Crystal, Symmetry, Functional, Result
Cs6PbS4, "P63mc, hexagonal", r²SCAN+rVV10, ΔE_hull 0.0 meV/atom; cohesive energy Ec 3.04 eV per atom; density 4.35 g/cm3; formation energy with SOC -1.198 eV per atom
Ba3Y4Te8, C2/m, r²SCAN+rVV10, first-neighbor distance r(Y–Te) 3.06 Å; first-neighbor distance r(Ba–Te) 3.25 Å
VMoGaC, "P-3m1, trigonal", DFT (r2SCAN), mean atoms-in-molecules (AIM) basin volume for V 9.5 Å3; mean atoms-in-molecules (AIM) basin volume for Mo 13.7 Å3; mean atoms-in-molecules (AIM) basin volume for Ga 16.9 Å3; mean atoms-in-molecules (AIM) basin volume for C 9.9 Å3
Ba2CuSi3, "Fmmm, orthorhombic", DFT (r2SCAN), elastic constant C11 134 GPa; elastic constant C12 27.7 GPa; elastic constant C13 25.1 GPa; elastic constant C22 106 GPa; elastic constant C23 25.7 GPa; elastic constant C33 134 GPa
Tb2Co2I, "P63/mmc, hexagonal", DFT (r2SCAN), 5d-projected local density of states at the Fermi level per eV per terbium atom 0.56; 3d-projected local density of states at the Fermi level per eV per cobalt atom 0.33; 5p-projected local density of states at the Fermi level per eV per iodine atom 0.030
TiPd4Zn2Sn, "P4/mmm, tetragonal", DFT (r2SCAN), average QTAIM charge of Ti 1.56 e; average QTAIM charge of Pd -0.74 e; average QTAIM charge of Zn 0.37 e; average QTAIM charge of Sn 0.65 e
ScHfAs2, R-3m, DFT (r2SCAN), "plasma energy 5.07 eV; vF,rms 7.06 ×10⁵ m/s; ρ·λ 14.2 ×10⁻¹⁶ Ω m²; ωp,min 4.87 eV; ħω_p (max) 5.17 eV; figure of merit ρλ along the optimal transport axis 13.8 ×10⁻¹⁶ Ω m²"
Sr3Mg2Sb4, C2/m, hybrid DFT (HSE06), calculated band-gap energy 0.00 eV
Péligot's salt (KCrO3Cl), -, DFT (r2SCAN), number of 2p electrons per oxygen atom in filled states 4.6; O 2p-band center vs. VBM (occupied states) -1.85 eV
KGaW2O8, "P-3m1, trigonal", hybrid DFT (HSE06), calculated band-gap energy 6.29 eV
K3Np2O5F2, Cmcm, r²SCAN+U, total spin magnetic moment with spin-orbit coupling 0.95 μB per formula unit
TiTaNbW, F-43m, DFT (r2SCAN), average QTAIM charge of Ti 1.01 e; average QTAIM charge of Ta 0.04 e; average QTAIM charge of Nb 0.33 e; average QTAIM charge of W -1.39 e